Calculated properties

| crystal | symmetry | case | theory | remark | result |
|---|---|---|---|---|---|
| Fe2O3 | R-3c | W substituting for Fe, 1 in 16 | PBEsol | - | density of states within about 0.4 eV of the Fermi level 0.760 states/eV per atom; spin polarisation near the Fermi level -36.08 %; net spin moment of the cell 32.51 μB; largest spin moment on one atom 3.201 μB |
| intermetallic Ta$_{2}$CrMn$_{8}$Al | P3m1 | neutral vacant Mn site (Va$_{Mn}$) (next to 6 Mn), cell size N$_{atoms}$ = 36 | r2SCAN | doubtful | mean outward shift of the defect site's first shell of neighbours -0.171 Å; largest shift of a host atom 0.203 Å |
| intermetallic BaAuIn$_{3}$ | I4mm | (100) surface, d$_{slab}$ = 9.5 Å | r2SCAN+D3(BJ) | - | surface energy 0.85 J/m² |
| WCrInScO$_{8}$ | P3m1 | - | N12 | doubtful: it includes the strain energy of another functional's geometry | energy of mixing from ScInW2O8 and ScInCr2O8 in the P-3m1 structure 5.164 meV/atom |